{"compound": "tetragonal AsSn5Te4", "space_group": "No. 79", "method": "r²SCAN+rVV10", "Sn–As nearest-neighbor distance [angstrom]": 2.79, "Sn–Te nearest-neighbor distance [angstrom]": 3.05}
{"compound": "orthorhombic Sr2IrAuAl4 intermetallic", "space_group": "No. 38", "method": "r²SCAN", "Ir–Al nearest-neighbor distance [angstrom]": 2.52, "Au–Al nearest-neighbor distance [angstrom]": 2.62, "Sr–Ir nearest-neighbor distance [angstrom]": 3.08, "Sr–Au nearest-neighbor distance [angstrom]": 3.16}
{"compound": "hexagonal Sc6Ga2Al intermetallic", "space_group": "No. 189", "method": "r²SCAN", "Sc–Al nearest-neighbor distance [angstrom]": 2.85, "Sc–Ga nearest-neighbor distance [angstrom]": 2.86}
{"compound": "monoclinic HLiO6V2", "space_group": "No. 15", "method": "r²SCAN", "O–H nearest-neighbor distance [angstrom]": 1.20, "V–O nearest-neighbor distance [angstrom]": 1.62, "Li–O nearest-neighbor distance [angstrom]": 1.95}
{"compound": "cubic Y3Al intermetallic", "space_group": "No. 221", "method": "r²SCAN", "Y–Al nearest-neighbor distance [angstrom]": 3.39, "smallest yttrium–yttrium separation d_min [angstrom]": 3.39}
{"compound": "C8H4FN3O3", "space_group": "P-1", "method": "r²SCAN+rVV10", "smallest carbon–carbon separation d_min [angstrom]": 1.37}
{"compound": "rhombohedral Sc2Ir3Sn2 intermetallic", "space_group": "No. 160", "method": "r²SCAN", "Ir–Sn nearest-neighbor distance [angstrom]": 2.70, "Sc–Ir nearest-neighbor distance [angstrom]": 2.70}
{"compound": "tetragonal Bi2HfNi4Sb2Zr2", "space_group": "No. 121", "method": "r²SCAN", "Hf–Ni nearest-neighbor distance [angstrom]": 2.54, "Ni–Bi nearest-neighbor distance [angstrom]": 2.63, "Ni–Sb nearest-neighbor distance [angstrom]": 2.64, "Zr–Ni nearest-neighbor distance [angstrom]": 2.64}
{"compound": "tetragonal palladium gold mercury arsenide Pd4AuHgAs", "space_group": "No. 123", "method": "r²SCAN", "Pd–As nearest-neighbor distance [angstrom]": 2.50, "Au–Hg nearest-neighbor distance [angstrom]": 2.87}
{"compound": "Ba5Bi2Sb", "space_group": "Pbam", "method": "r²SCAN+rVV10", "Ba–Sb nearest-neighbor distance [angstrom]": 3.37, "Ba–Bi nearest-neighbor distance [angstrom]": 3.65}
{"compound": "monoclinic palladium platinum germanide Pd3PtGe4", "space_group": "No. 6", "method": "r²SCAN", "Pd–Ge nearest-neighbor distance [angstrom]": 2.48, "Pt–Ge nearest-neighbor distance [angstrom]": 2.49}
{"compound": "tetragonal calcium magnesium zinc germanide Ca2MgZn3Ge4", "space_group": "No. 115", "method": "r²SCAN", "Zn–Ge nearest-neighbor distance [angstrom]": 2.41, "Mg–Ge nearest-neighbor distance [angstrom]": 2.64, "Ca–Zn nearest-neighbor distance [angstrom]": 3.25}
{"compound": "orthorhombic TaV intermetallic", "space_group": "No. 63", "method": "r²SCAN", "smallest vanadium–vanadium separation d_min [angstrom]": 2.54, "Ta–V nearest-neighbor distance [angstrom]": 2.55, "smallest tantalum–tantalum separation d_min [angstrom]": 2.95}
{"compound": "trigonal barium indium plutonium oxide Ba3In2PuO9", "space_group": "No. 164", "method": "r²SCAN+U", "Pu–O nearest-neighbor distance [angstrom]": 2.06, "In–O nearest-neighbor distance [angstrom]": 2.10, "Ba–O nearest-neighbor distance [angstrom]": 2.85}
{"compound": "tetragonal Zr2PdIn intermetallic", "space_group": "No. 123", "method": "r²SCAN", "Zr–Pd nearest-neighbor distance [angstrom]": 2.90, "smallest indium–indium separation d_min [angstrom]": 3.12}
{"compound": "tetragonal TaWRh6 intermetallic", "space_group": "No. 123", "method": "r²SCAN", "smallest rhodium–rhodium separation d_min [angstrom]": 2.68, "W–Rh nearest-neighbor distance [angstrom]": 2.70, "Ta–Rh nearest-neighbor distance [angstrom]": 2.72}
{"compound": "rhombohedral La3Ag2Ga7 intermetallic", "space_group": "No. 166", "method": "r²SCAN", "Ag–Ga nearest-neighbor distance [angstrom]": 2.69, "smallest gallium–gallium separation d_min [angstrom]": 2.72, "La–Ga nearest-neighbor distance [angstrom]": 3.24, "La–Ag nearest-neighbor distance [angstrom]": 3.28}
{"compound": "monoclinic BrO2PuSr", "space_group": "No. 11", "method": "r²SCAN+U", "Pu–O nearest-neighbor distance [angstrom]": 2.16, "Sr–O nearest-neighbor distance [angstrom]": 2.41, "Pu–Br nearest-neighbor distance [angstrom]": 3.19}
{"compound": "orthorhombic silver magnesium oxide AgMgO2", "space_group": "No. 65", "method": "r²SCAN", "Ag–O nearest-neighbor distance [angstrom]": 2.00, "Mg–O nearest-neighbor distance [angstrom]": 2.05}
{"compound": "monoclinic Ba2In2Sn3 intermetallic", "space_group": "No. 12", "method": "r²SCAN", "smallest tin–tin separation d_min [angstrom]": 2.96, "In–Sn nearest-neighbor distance [angstrom]": 3.03, "Ba–In nearest-neighbor distance [angstrom]": 3.57}
{"compound": "cubic ScBe13 intermetallic", "space_group": "No. 226", "method": "r²SCAN", "smallest beryllium–beryllium separation d_min [angstrom]": 2.12, "Sc–Be nearest-neighbor distance [angstrom]": 2.94}
{"compound": "monoclinic FOTi", "space_group": "No. 10", "method": "r²SCAN+U", "Ti–F nearest-neighbor distance [angstrom]": 1.97, "Ti–O nearest-neighbor distance [angstrom]": 2.06}
{"compound": "cubic copper titanium selenide CuTi2Se4", "space_group": "No. 227", "method": "r²SCAN", "Cu–Se nearest-neighbor distance [angstrom]": 2.36, "Ti–Se nearest-neighbor distance [angstrom]": 2.58}
{"compound": "Sc4Mg2Zr", "space_group": "Cmmm", "method": "r²SCAN", "smallest magnesium–magnesium separation d_min [angstrom]": 3.10, "smallest scandium–scandium separation d_min [angstrom]": 3.22, "smallest zirconium–zirconium separation d_min [angstrom]": 3.22}
{"compound": "monoclinic potassium sodium indium chloride K2NaIn3Cl6", "space_group": "No. 12", "method": "r²SCAN+rVV10", "Na–Cl nearest-neighbor distance [angstrom]": 2.63, "In–Cl nearest-neighbor distance [angstrom]": 2.98, "K–Cl nearest-neighbor distance [angstrom]": 3.01}
{"compound": "tetragonal lanthanum rhodium iridium germanide La2RhIr4Ge3", "space_group": "No. 115", "method": "r²SCAN", "Ir–Ge nearest-neighbor distance [angstrom]": 2.47, "Rh–Ir nearest-neighbor distance [angstrom]": 2.53, "La–Ir nearest-neighbor distance [angstrom]": 3.23}
{"compound": "monoclinic yttrium palladium selenide Y5PdSe4", "space_group": "No. 12", "method": "r²SCAN", "Y–Pd nearest-neighbor distance [angstrom]": 2.80, "Y–Se nearest-neighbor distance [angstrom]": 2.88}
{"compound": "orthorhombic strontium platinum antimonide Sr3Pt4Sb4", "space_group": "No. 71", "method": "r²SCAN+rVV10", "Pt–Sb nearest-neighbor distance [angstrom]": 2.57, "Sr–Sb nearest-neighbor distance [angstrom]": 3.39, "Sr–Pt nearest-neighbor distance [angstrom]": 3.45}
{"compound": "orthorhombic Sr2Ir3Al9 intermetallic", "space_group": "No. 63", "method": "r²SCAN", "Ir–Al nearest-neighbor distance [angstrom]": 2.56, "Sr–Al nearest-neighbor distance [angstrom]": 3.12}
{"compound": "triclinic ClCsF8H2", "space_group": "No. 2", "method": "r²SCAN", "H–F nearest-neighbor distance [angstrom]": 0.94, "Cl–F nearest-neighbor distance [angstrom]": 1.77, "Cs–F nearest-neighbor distance [angstrom]": 3.05}
{"compound": "Ba2Fe2O5", "space_group": "Imma", "method": "r²SCAN+U", "Fe–O nearest-neighbor distance [angstrom]": 1.86, "Ba–O nearest-neighbor distance [angstrom]": 2.64}
{"compound": "orthorhombic Nb11Ru intermetallic", "space_group": "No. 71", "method": "r²SCAN", "Nb–Ru nearest-neighbor distance [angstrom]": 2.77, "smallest niobium–niobium separation d_min [angstrom]": 2.79}